Task: estimate the HSE06 result for NbNi5 (F-43m).
Answer: formation energy -0.1 eV atom⁻¹

Q: What does BEEF-vdW give for ordered TaNiGe₀.₅Si₀.₅ (Pmc2₁) (remark: doubtful: it includes the strain energy of another functional's geometry)?
A: The formation energy is -0.5 eV atom⁻¹.

Task: estimate the r²SCAN+D4 result for a two-dimensional structure of AsSb₃Se₆ (P2₁/m) (number of layers: 1) (remark: doubtful: it includes the strain energy of another functional's geometry).
Answer: formation energy -0.2 eV atom⁻¹

Q: What does rev-vdW-DF2 give for Co₄Ni (I4/m) (remark: doubtful: it includes the strain energy of another functional's geometry)?
A: The formation energy is 0.0 eV atom⁻¹.

Task: estimate the optPBE-vdW result for La₂Sb₂Y (P4/mbm) (remark: doubtful: it includes the strain energy of another functional's geometry).
Answer: formation energy -1.0 eV atom⁻¹

Q: What does r²SCAN+D3(BJ) give for Zr4S5SeTe2 (Pm)?
A: The formation energy is -1.6 eV atom⁻¹.

Q: What does SevenNet-0 (machine-learned potential) give for CaRhZn (Pnma)?
A: The formation energy is -0.5 eV atom⁻¹.

Task: estimate the SOGGA result for ordered Mg₀.₅Cd₀.₅S (Cm).
Answer: formation energy -1.0 eV atom⁻¹

Task: estimate the PBEsol result for LaZn3Si (I4mm).
Answer: formation energy -0.5 eV atom⁻¹

Q: What does SevenNet-l3i5 (machine-learned potential) give for Ge₂MoSi₄W₂ (I4mm)?
A: The formation energy is -0.3 eV atom⁻¹.

Q: What does PBEsol give for GaGeSb (R3̄m)?
A: The formation energy is 0.0 eV atom⁻¹.

Q: What does SevenNet-0 (machine-learned potential) give for IrRu (P6̄m2)?
A: The formation energy is 0.0 eV atom⁻¹.

Q: What does PBEsol give for CuNb₃Ru₄ (I4/mmm)?
A: The formation energy is -0.2 eV atom⁻¹.

Task: estimate the PET-OMat-S (machine-learned potential) result for YNi2Cu (R-3m).
Answer: formation energy -0.3 eV atom⁻¹

Q: What does PET-OMat-S (machine-learned potential) give for Co₃IrMo₁₂ (Fm3̄)?
A: The formation energy is 0.0 eV atom⁻¹.

Q: What does SevenNet-0 (machine-learned potential) give for F₆HgK₂Li (Fm3̄m)?
A: The formation energy is -2.2 eV atom⁻¹.

Q: What does r²SCAN give for ordered Sr₁.₅Ca₀.₅AuO₂Cl (Pm)?
A: The formation energy is -2.3 eV atom⁻¹.

Task: estimate the r²SCAN result for Al₂GeLa₂Pb₃ (P3m1) (remark: doubtful: it relaxed to a cell whose proportions differ from the given one's by over 8%).
Answer: formation energy -0.3 eV atom⁻¹

Task: estimate the r²SCAN result for CdSSn₅Te₅ (Cm).
Answer: formation energy -0.3 eV atom⁻¹

Task: estimate the vdW-DF-C09 result for Ti6C2N (P42/mnm) (remark: doubtful: it includes the strain energy of another functional's geometry).
Answer: formation energy -1.1 eV atom⁻¹

Task: estimate the r²SCAN result for CTaTiZn (R3m).
Answer: formation energy -0.5 eV atom⁻¹

Task: estimate the MACE-MPA-0 (machine-learned potential) result for ordered Cs₁.₅Rb₀.₅NaAs (P3m1).
Answer: formation energy -0.3 eV atom⁻¹

Task: estimate the r²SCAN result for Co₅Ir₃Ru₄ (C2) (remark: doubtful: a missing or small moment may come from starting with too little spin, or none).
Answer: formation energy 0.2 eV atom⁻¹

Q: What does PBEsol give for Zr2ZnN (Cmcm)?
A: The formation energy is -1.1 eV atom⁻¹.

Task: estimate the PBEsol result for Fe2Co5Pt (R3m).
Answer: formation energy 0.1 eV atom⁻¹

Task: estimate the WC result for AuGaSr₄ (P4/mmm) (remark: doubtful: it includes the strain energy of another functional's geometry).
Answer: formation energy -0.4 eV atom⁻¹

Task: estimate the PBEsol result for GeSc₂Te₄ (I4̄m2).
Answer: formation energy -0.8 eV atom⁻¹

Q: What does PBEsol give for Mg₂O₅SrZn₂ (C2/m)?
A: The formation energy is -2.2 eV atom⁻¹.

Q: What does PET-OMat-S (machine-learned potential) give for HfPt₄S₂Se₈ (Cm) (remark: doubtful: it includes the strain energy of another functional's geometry)?
A: The formation energy is -0.6 eV atom⁻¹.

Task: estimate the r²SCAN result for HfZrAu10Ag4 (Cmmm) (remark: doubtful: it includes the strain energy of another functional's geometry).
Answer: formation energy -0.2 eV atom⁻¹

Q: What does PBEsol give for GaAl4P2As3 (I-4m2)?
A: The formation energy is -0.5 eV atom⁻¹.

Q: What does LDA give for SrNbIr (P4/nmm) (remark: doubtful: it includes the strain energy of another functional's geometry)?
A: The formation energy is -0.3 eV atom⁻¹.